Formula	Symmetry	Case	Method	Remark	Result	measured
4H-SiC	P63mc	Cl on C's site next to a vacancy of C, on the hexagonal site of C and the hexagonal site of C, net spin 1 μB at charge 0 and 0 μB at charge -1	DD-r²SCAN	-	acceptor level (0/-) above Ev 3.01 eV; acceptor level (0/-) below Ec 0.50 eV	-
monoclinic O2Zr	-	N substituting for O (NO), 4e Wyckoff site with mixed coordination by zirconium (3) and oxygen (1), ⟨d⟩ = 2.21 Å over all neighbours	HSE06	a charge may not be stable; the host's gap may be too narrow; not checked against measurements	transition level (4+/3+) above Ev 1.47 eV; transition level (4+/3+) below Ec 3.80 eV; triple donor level (3+/2+) above Ev 1.62 eV; triple donor level (3+/2+) below Ec 3.65 eV; double donor level (2+/+) above Ev 1.81 eV; double donor level (2+/+) below Ec 3.46 eV	-
extra Al atom in PSG with P:Si = 1:8	-	most stable site in each amorphous cell, cell-averaged	HSE06 on r²SCAN geometries	not checked against measurements; the glass is a bond-switching model	transition level (3+/+) above Ev 1.71 eV	-
wurtzite OZn	P63mc	As substituting for Zn (AsZn)	r²SCAN with HSE06 band edges	an unsure finite-size correction; the host's gap may be too narrow	transition level (3+/+) above Ev 1.56 eV; transition level (3+/+) below Ec 0.99 eV	-
an adatom of Y on free-standing monolayer 2H-MoSe2	-	-	dielectric-dependent range-separated hybrid r²SCAN	the same atoms are lower as another defect; such values missed their lab check	donor level (+/0) above Ev 1.49 eV; donor level (+/0) below Ec 0.95 eV; vacuum-referenced (+1/0) charge transition level -4.50 eV	-
zinc-blende GaSb	F-43m	As substituting for Ga (AsGa)	HSE06	an unsure finite-size correction; spin-orbit coupling matters here, and is left out	donor level (+/0) above Ev 0.44 eV; donor level (+/0) below Ec 0.44 eV	-
2H-AlN	-	C at an interstitial site (C_{i})	r²SCAN with HSE06 band edges	a lower state may be missing; an unsure finite-size correction; the host's gap may be too narrow	transition level (4+/2+) above Ev 0.65 eV; transition level (4+/2+) below Ec 4.95 eV	-
ceria (CeO2)	Fm-3m	interstitial As	r²SCAN with HSE06 band edges	a lower state may be missing; r2SCAN misplaces the host's 4f levels; an unsure finite-size correction; the host's gap may be too narrow	transition level (5+/3+) above Ev 1.30 eV; transition level (5+/3+) below Ec 2.33 eV	-
substitutional Ge on the Sn site in freestanding SnO monolayer	-	-	rev-vdW-DF2	one charge is never the lowest in HSE06 (negative U); an unsure charge correction; such values missed their lab check	double donor level (2+/+) above Ev 0.16 eV; double donor level (2+/+) below Ec 2.89 eV; vacuum-referenced (+2/+1) charge transition level -5.42 eV	-
single N-for-O substitution in an amorphous InGaZnO4 model obtained by cooling at 270 K ps⁻¹	-	where the host O atom was bonded to Ga at 1.87 and 1.92 Å, to In at 2.18 Å and to Zn at 2.22 Å	HSE06	a learned potential made the glass; not checked against measurements, and a related check on crystals missed; one site in one model; may include the glass's own relaxation	transition level (+/-) above Ev 1.40 eV	-
3R-MoS2	-	Sn substituting for S (SnS), substitutional site 3a, coordination number 3 with Mo ligands, mean bond length at the site 2.40 Å	DD-RSH-CAM	a charge may not be stable	donor level (+/0) above Ev 0.00 eV; donor level (+/0) below Ec 1.38 eV	-
Pb substituting for W in free-standing monolayer 2H-WS2	-	-	dielectric-dependent range-separated hybrid r²SCAN	the same atoms are lower as another defect; such values missed their lab check	donor level (+/0) above Ev 0.65 eV; donor level (+/0) below Ec 2.28 eV; vacuum-referenced (+1/0) charge transition level -5.78 eV; acceptor level (0/-) above Ev 1.56 eV; acceptor level (0/-) below Ec 1.37 eV; vacuum-referenced (0/-1) charge transition level -4.88 eV	-
beta-Ga2O3	C2/m	B substituting for Ga (BGa), Wyckoff position 4i, 4-fold coordinated by O, average bond length 1.85 Å	DD-RSH-CAM	the carriers may be the host's own; a charge may not be stable; the host's gap may be too wide	double donor level (2+/+) above Ev 1.33 eV; double donor level (2+/+) below Ec 4.42 eV	-
tetragonal ordered Ge₀.₂₅Si₀.₇₅	P-4m2, no. 115	substitutional Gd impurity at the Ge site, ordered alloy	HSE06	may be too deep; this method missed its lab check; 4f levels left out	acceptor level (0/-) above Ev 0.43 eV; acceptor level (0/-) below Ec 0.50 eV	-
wurtzite BeO	P63mc	Zr substituting for Be (ZrBe)	DD-RSH-CAM	less sure for a partly filled d or f shell; a charge may not be stable; the host's gap may be too wide	acceptor level (0/-) above Ev 9.68 eV; acceptor level (0/-) below Ec 2.00 eV; double acceptor level (-/2-) above Ev 9.87 eV; double acceptor level (-/2-) below Ec 1.80 eV	-
cuprite Cu2O	-	Zn substituting for Cu (ZnCu), energetically preferred configuration in each charge state	HSEsol	not checked against measurements	donor level (+/0) above Ev 1.40 eV; ∂(ε(+1/0) − E_VBM)/∂P 0 meV/GPa; pressure coefficient of the depth of the (+1/0) charge transition level below the conduction band edge 23 meV/GPa	-
free-standing monolayer 2H-WSe2 with N replacing Se next to a vacancy of Se in the opposite Se plane	-	-	HSE06	such values missed their lab check	donor level (+/0) above Ev 0.63 eV; donor level (+/0) below Ec 1.44 eV; vacuum-referenced (+1/0) charge transition level -4.84 eV; acceptor level (0/-) above Ev 1.55 eV; acceptor level (0/-) below Ec 0.53 eV; vacuum-referenced (0/-1) charge transition level -3.92 eV	-
cubic O3Y2	-	Zn at an interstitial site (Zn_{i})	r²SCAN with HSE06 band edges	a lower state may be missing; the host's gap may be too narrow	transition level (2+/0) above Ev 4.21 eV; transition level (2+/0) below Ec 1.45 eV	-
beta-Si3N4	P63/m	Zn on Si's site, net spin 2 μB at charge 0 and 1 μB at charge -1	r2SCAN	this method missed its lab check	acceptor level (0/-) above Ev 0.34 eV; acceptor level (0/-) below Ec 4.64 eV	-
alpha-GeTe	R3m	Hf substituting for Ge (HfGe)	HSE06 + a hydrogenic model with r²SCAN's band mass	spin-orbit coupling matters here, and is left out; less sure for a partly filled d or f shell; this method missed its lab check	double donor level (2+/+) above Ev 0.73 eV; double donor level (2+/+) below Ec 0.00 eV; donor level (+/0) above Ev 0.73 eV; donor level (+/0) below Ec 0.00 eV	-
an extra Co atom in hydrogenated amorphous silicon carbonitride (SiCN:H) with 39% H	-	mean over cells' lowest sites	PBEsol on r²SCAN geometries	not checked against measurements; the glass is a bond-switching model; this method may prefer other sites	donor level (+/0) above Ev 1.35 eV; acceptor level (0/-) above Ev 1.84 eV	-
zinc-blende GaP	F-43m	Ru substituting for Ga (RuGa), overall spin moment 1 μB when the defect charge is 0, 2 μB when it is -1	HISS	the spin is unsure; this method missed its lab check	acceptor level (0/-) above Ev 1.47 eV; acceptor level (0/-) below Ec 1.07 eV	-
triclinic ordered Hf0.5Zr0.5O2	P-1	C at an interstitial site (C_{i}), chemically ordered alloy	DD-RSH-CAM	a lower state may be missing; this method missed its lab check	transition level (4+/2+) above Ev 3.06 eV; transition level (4+/2+) below Ec 3.46 eV; transition level (2+/0) above Ev 4.39 eV; transition level (2+/0) below Ec 2.13 eV	-
zinc-blende SiGe	F-43m	vacancy of Si, an ordered alloy, in its lowest form at each charge	DD-r²SCAN	the spin is unsure; not checked against measurements	acceptor level (0/-) above Ev 0.38 eV; ∂(ε(0/-1) − E_VBM)/∂P 31 meV/GPa; pressure coefficient of the depth of the (0/-1) charge transition level below the conduction band edge -47 meV/GPa	-
zinc-blende InP	-	Ba substituting for In (BaIn)	r²SCAN+rVV10 with HSE06 band edges	this method missed its lab check	acceptor level (0/-) above Ev 0.72 eV; acceptor level (0/-) below Ec 0.70 eV	-
anatase O2Ti	-	Mg substituting for Ti (MgTi)	G0W0@r²SCAN + r²SCAN relaxation energies	the host's gap is unsure; the carriers probably lie mostly on the host's atoms; not converged with the cell's size; not checked against measurements	double donor level (2+/+) above Ev 0.98 eV	-
wurtzite GaN	P63mc	Hf substituting for Ga (HfGa)	DD-RSH-CAM + a hydrogenic model with r²SCAN's band mass	spin-orbit coupling matters here, and is left out; less sure for a partly filled d or f shell; this method missed its lab check	donor level (+/0) above Ev 3.61 eV; donor level (+/0) below Ec 0.03 eV	-
C_Se in free-standing puckered monolayer SnSe	-	-	HSE06	one charge is never the lowest in HSE06 (negative U); an unsure charge correction; such values missed their lab check	double acceptor level (-/2-) above Ev 0.93 eV; double acceptor level (-/2-) below Ec 0.67 eV; vacuum-referenced (-1/-2) charge transition level -3.84 eV	-
sellaite (F2Mg)	-	O substituting for F (OF)	DD-RSH-CAM	the carriers may be the host's own; a charge may not be stable; the host's gap may be too wide; this method missed its lab check	donor level (+/0) above Ev 4.95 eV; donor level (+/0) below Ec 9.26 eV	-
CuAu-I Ga0.5Al0.5As	-	Cd substituting for Ga (CdGa), chemically ordered alloy	HSE06	may be too deep; not checked against measurements	acceptor level (0/-) above Ev 0.28 eV; acceptor level (0/-) below Ec 1.56 eV	-
cubic TeZn	F-43m	Cu substituting for Zn (CuZn)	r²SCAN+rVV10 with HSE06 band edges	spin-orbit coupling matters here, and is left out; less sure for a partly filled d or f shell; this method missed its lab check	acceptor level (0/-) above Ev 0.24 eV; acceptor level (0/-) below Ec 2.08 eV	TeZn (F-43m): defect level above the valence band = 0.15 eV (for Cu, acceptor, Zn site), defect level above the valence band = 0.15 eV (for Cu, acceptor, Cu on Zn site)
monoclinic Al3N4Y	Cm	Co substituting for Y (CoY), chemically ordered alloy	DD-RSH-CAM	less sure for a partly filled d or f shell; this method missed its lab check	donor level (+/0) above Ev 0.77 eV; donor level (+/0) below Ec 3.50 eV; acceptor level (0/-) above Ev 2.20 eV; acceptor level (0/-) below Ec 2.07 eV	-